Computed values

Task: estimate the PET-OMAD-S+D3(BJ) (machine-learned potential) result for GaAl5P4As2 [Cm] ((001) biaxial strain, ε = +2%).
Answer: total energy per atom referenced to zero strain 6.901 meV atom⁻¹ and half-trace of the in-plane stress tensor (compression negative) 2.637 GPa